Formula, Symmetry, System, Theory, ρ_res [μΩ cm], ρ_res/c (c = defect concentration) [μΩ cm per % of sites]
Ru, P63/mmc, "randomly placed As atoms on Ru sites, 12.0 per 100 lattice sites, atoms at rest, averaged over directions", r2SCAN + Kubo-Greenwood on PBEsol geometries, 82.4, 6.9
W (tungsten), Im-3m, "randomly placed Pt atoms on W sites, concentration of 3.0 per 100 host sites, no thermal vibrations, isotropic average", r2SCAN + Kubo-Greenwood on PBEsol geometries, 23.8, 7.9
CuAl2 (copper dialuminide), I4/mcm, "randomly placed Ag atoms on Al sites, mean over directions with stationary atoms, defect-to-lattice-site ratio 11.9:100, or 18% of the aluminum positions", LDA + Kubo-Greenwood on PBEsol geometries, 27.8, 2.3